Calculated properties

RbLa2Ti2NbO10 (P4mm)
functional: r²SCAN
nearest-neighbour Ti–O distance: 1.68 Å
nearest-neighbour Nb–O distance: 1.75 Å
nearest-neighbour La–O distance: 2.45 Å
nearest-neighbour Rb–O distance: 3.01 Å

monoclinic KAgMgBr₄ (P2₁/m)
functional: r²SCAN+rVV10
density of states effective mass for electrons: 0.36 m₀
300 K effective density of conduction-band states NC: 5.3e+18 per cm³
energy separation between the two lowest conduction bands: 1.16 eV
valence-band hole effective mass: 5.3 m₀
density of states effective mass of holes: 8.7 m₀
NV (300 K): 6.4e+20 per cm³

monoclinic Cs₃Y₂NpS₆ (C2/m)
functional: r²SCAN+rVV10
density of states effective mass for electrons: 1.2 m₀
300 K effective density of conduction-band states NC: 3.2e+19 per cm³
energy separation to the next conduction band of the same spin: 0.27 eV
valence-band hole effective mass: 10 m₀
density of states effective mass of holes: 8.5 m₀
NV (300 K): 6.2e+20 per cm³

orthorhombic Sc₃OS (Cmcm)
functional: r²SCAN
unscreened Drude plasma energy: 2.87 eV
minimum unscreened plasma energy over polarizations: 2.39 eV
lowest plasmon frequency: 16.55 eV
LSPR quality factor −ε′/ε″ (λ = 633 nm): 0.06
αs (opaque sample): 50 %
visible light transmission (VLT) through a 10 nm film: 40 %

tetragonal TiTa₄Ir₅ (P4/mmm)
functional: r²SCAN
density of states at the Fermi level: 0.68 per eV per atom

orthorhombic CaLaON (Pbcm)
functional: r²SCAN
main component Vzz of the EFG tensor at Ca: 2.85 ×10²¹ V/m²
asymmetry parameter η of the Ca EFG tensor: 0.37
Ca quadrupolar coupling magnitude: 2.81 MHz
maximum calcium nuclear quadrupole resonance (NQR) frequency: 0.593 MHz
main component Vzz of the EFG tensor at La: 13.7 ×10²¹ V/m²
asymmetry parameter η of the La EFG tensor: 0.78

triclinic Li₂MnO₂F (P1̄)
functional: r²SCAN+U shifted to the HSE06 gap
n (λ = 589 nm, E at 44° to c): 1.73
n (λ = 589 nm, E at 46° to c): 1.91
589 nm refractive index along an indicatrix axis inclined at 6° to a: 2.05

orthorhombic K₂NaAlAs₂ (Ibam)
functional: r²SCAN+rVV10
main component Vzz of the EFG tensor at As: -8.16 ×10²¹ V/m²
asymmetry parameter η of the As EFG tensor: 0.04
As quadrupolar coupling magnitude: 61.4 MHz
maximum arsenic nuclear quadrupole resonance (NQR) frequency: 30.7 MHz

Mg4NiPt15 (P4/mmm)
functional: r²SCAN
3d-projected electron count per Ni site in the occupied bands: 8.8
occupied Ni 3d band center relative to the Fermi level: -1.87 eV
5d-projected electron count per Pt site in the occupied bands: 9.0
occupied Pt 5d band center relative to the Fermi level: -3.40 eV

orthorhombic Sr₂Zn₃Ge (Pmm2)
functional: r²SCAN
ħω_p: 3.95 eV
root-mean-square Fermi velocity: 5.58 ×10⁵ m/s
product of electrical resistivity ρ and carrier mean free path λ: 19.1 ×10⁻¹⁶ Ω m²
smallest intraband plasma frequency: 3.64 eV
maximum plasma frequency: 4.18 eV
product of bulk resistivity and mean free path (ρ0λ) along the optimal axis: 17.3 ×10⁻¹⁶ Ω m²

tetragonal Ca₅MgGa₄ (P4/mmm)
functional: r²SCAN
unscreened Drude plasma energy: 5.38 eV
minimum unscreened plasma energy over polarizations: 4.66 eV
lowest plasmon frequency: 11.18 eV
LSPR quality factor −ε′/ε″ (λ = 633 nm): 1.0
αs (opaque sample): 30 %
visible light transmission (VLT) through a 10 nm film: 38 %

monoclinic Hf₂Ni (C2/m)
functional: r²SCAN
theoretical band gap: 0.00 eV
experimental value: Hf2Ni (C16, I4/mcm): band gap = 0 eV (a metal, no gap)